Q: What does HSE06 + SOC give for ZnCd$_{2}$O$_{3}$ (Imm2)?
A: The Seebeck coefficient α at 900 K without doping is -523 uV/K.